DFT results

According to r2SCAN+rVV10, a Si atom (bonded to 3 Cl and Si; one of 2 alike) of intact adsorbed Si2Cl6 on clean (110) surface of tungsten (areal coverage of 0.88 per square nanometer) (remark: at best metastable, as a reacted form is lower) has a shortest Si–Cl bond length of 2.03 angstrom, a max. Si-Cl bond distance of 2.07 angstrom, an interatomic distance between bonded Si atoms of 2.33 angstrom and a vertical distance above the highest heavy atom of the adsorbate-free surface of 3.7 angstrom.
At the r2SCAN+rVV10 level, a Si atom (in Cl3Si; bonded to 3 Cl, and to N of the surface) of the adsorbed product of the step Si2Cl6 → SiCl3* + SiCl3* (SiCl3 = trichlorosilyl) on clean AlN(10-10) (areal coverage of 1.08 per square nanometer) (remark: the product may have lower forms) shows a shortest Si–Cl bond length of 2.02 angstrom, a max. Si-Cl bond distance of 2.14 angstrom, a Si–N bond length to the surface of 1.69 angstrom and a vertical distance above the highest heavy atom of the adsorbate-free surface of 1.8 angstrom.
According to r2SCAN+rVV10, a Si atom (in Cl2Si; bonded to 2 Cl, and to C and Si of the surface) of reacted SiCl2 (turned into CH3Cl2Si (with CH3 from the slab, on Si)) on (101)-oriented α-cristobalite SiO2 with surface concentrations of 2.4 × 10¹⁴ OSi(CH3)3/cm² and 2.4 × 10¹⁴ OH/cm² (areal coverage of 0.61 per square nanometer) (remark: one of several forms of this termination; other products may be lower) has a shortest Si–Cl bond length of 2.07 angstrom, a max. Si-Cl bond distance of 2.08 angstrom, a Si–C bond length to the surface of 1.86 angstrom, an adsorbate–surface Si–Si bond length of 2.37 angstrom and a vertical distance above the highest heavy atom of the adsorbate-free surface of -0.9 angstrom.
At the r2SCAN+rVV10 level, a Si atom (bonded to 4 Cl) of intact adsorbed SiCl4 on non-crystalline HfO2 carrying 6.7 fluorine atoms per nm² of surface (areal coverage of 0.84 per square nanometer) (remark: one small patch, and a learned potential made the glass; the surface is metastable, as it has a lower form; at best metastable, as a reacted form is lower) shows a shortest Si–Cl bond length of 2.00 angstrom, a max. Si-Cl bond distance of 2.06 angstrom and a vertical distance above the highest heavy atom of the adsorbate-free surface of 0.1 angstrom.